In2 O6 Sc1 Y1 in No. 146; r2SCAN; bulk modulus K: 169 GPa
Ce1 N5 P1 Pu2 in No. 140; r2SCAN; plasma energy ħω_p: 0.37 eV; rms Fermi velocity ⟨v_F²⟩^(1/2): 0.42 ×10⁵ m/s; product of electrical resistivity ρ and carrier mean free path λ: 177 ×10⁻¹⁶ Ω m²; smallest intraband plasma frequency: 0.32 eV; largest principal plasma frequency: 0.39 eV; product of bulk resistivity and mean free path (ρ0λ) along the optimal axis: 168 ×10⁻¹⁶ Ω m²
PuHO in P4/nmm; r2SCAN; energy above the ground-state hull: 29 meV per atom; cohesive energy (E_coh): 4.99 eV/atom; mass density: 10.28 g/cm^3; formation energy with SOC: -2.181 eV/atom
B2 Ba1 C2 in No. 140; r2SCAN; conduction-band effective mass: 0.72 mₑ
Au1 Mg3 Sn1 in No. 51; r2SCAN; mean Mg Bader volume: 7.7 Å3; mean Au Bader volume: 41.3 Å3; mean Sn Bader volume: 43.6 Å3
Ag1 Bi1 O8 S2 in No. 148; r2SCAN; ⟨q_Bader⟩(Ag): 0.81 e; ⟨q_Bader⟩(Bi): 2.20 e; ⟨q_Bader⟩(S): 4.05 e; ⟨q_Bader⟩(O): -1.39 e
B4 O12 Sb2 Sr1 in No. 15; r2SCAN; electron m* (∥ b): 0.59 mₑ; electron effective mass at 15° from the c axis: 0.60 mₑ; electron effective mass at 15° from the normal to the bc plane: 0.83 mₑ
Au3 Ba1 Sn1 in No. 107; r2SCAN; reflectivity for light of wavelength 450 nm: 53 %; reflectivity for light of wavelength 550 nm: 63 %; reflectivity for light of wavelength 633 nm: 63 %; reflectivity for light of wavelength 650 nm: 65 %
Ag2 Bi1 S6 V3 in No. 189; r2SCAN; elastic stiffness constant C11: 134 GPa; elastic stiffness constant C12: 21.2 GPa; elastic stiffness constant C13: 38.6 GPa; elastic stiffness constant C33: 131 GPa; elastic stiffness constant C44: 21.5 GPa
Ge1 Mn2 Mo1 N1 in No. 123; r2SCAN; number of 4p electrons per germanium atom in filled states: 3.1; occupied Ge 4p band center relative to the Fermi level: -4.08 eV; number of 2p electrons per nitrogen atom in filled states: 4.2; occupied N 2p band center relative to the Fermi level: -6.79 eV
brannerite-type PuTi₂O₆; r²SCAN shifted to the HSE06 gap; refractive index in the long-wavelength limit: 2.20; high-frequency dielectric constant ε∞: 4.83; refractive index at a wavelength of 589 nm: 2.27; long-wavelength Δn: 0.034; optical birefringence at 589 nm: 0.034; reciprocal dispersive power: 23
Co1 Nb2 O6 in No. 12; HSE06; calculated direct band gap: 4.17 eV
Rh6 W1 Zr1 in No. 123; r2SCAN; reflectivity for light of wavelength 450 nm: 63 %; reflectivity for light of wavelength 550 nm: 65 %; reflectivity for light of wavelength 633 nm: 66 %; reflectivity for light of wavelength 650 nm: 66 %
Ge1 O5 Pb1 Zr1 in No. 15; r2SCAN; conduction-band effective mass: 1.10 mₑ
As2 Mg1 Ni5 in No. 71; r2SCAN; bulk modulus K: 148 GPa
Al2 Ga1 Ti9 in No. 123; r2SCAN; ⟨q_Bader⟩(Ti): 0.49 e; ⟨q_Bader⟩(Ga): -1.68 e; ⟨q_Bader⟩(Al): -1.36 e